Calculated properties

Formula & Symmetry & System & Method & Remark & Result & expt. \\
\hline
MoS2Se2W & P3m1, #156 & - & r²SCAN+D3(BJ) & - & a-axis lattice constant 3.232 Å; lattice constant c 25.44 Å & - \\
NbSTe & R3m & sheet, 2 layers & PBE+D3(BJ) & - & cleaving energy 0.7 J/m2 & - \\
TaNb2W3C5 & Cm & - & LAK & doubtful: it includes the strain energy of another functional's geometry & energy relative to the composition-weighted average of Nb3W3C5 and Ta3W3C5 in their Cm forms -4.863 meV/atom & - \\
Ba2MoO8W & I-4, #82 & - & PBE & - & formation energy -2.6 eV/atom & - \\
ordered Sn0.5Ge0.5O2 & Pmn21, #31 & - & rigid-ion Morse (force field) & - & volume per atom 11 Å³ per atom & - \\
GeSSe & P3m1 & sheet, 4 layers & r²SCAN+rVV10 & - & cleaving energy 0.3 J/m2 & - \\
Al2GaInN4 & P-42m, #111 & neutral native nitrogen interstitial, 32-atom supercell & PBE & - & calculated E_LUMO − E_HOMO 0.703 eV & - \\
L12 FePd3 & - & - & revPBE & - & calculated energy band gap 0.0 eV & band gap 0 eV (a metal, no gap) \\